Computed values

ordered Mg₀.₅Cd₀.₂₅Zn₀.₂₅O in #99, -1.5% isotropic strain within the (001) plane by DFT (r2SCAN) -> unit cell dimension a 3.059 Å, cell parameter along the c axis 9.038 Å, mass per unit volume 5.701 g/cm^3, mean nearest-neighbour (NN) spacing 2.080 Å, minimum first-shell distance around Mg 2.009 Å, maximum first-shell bond length around magnesium 2.166 Å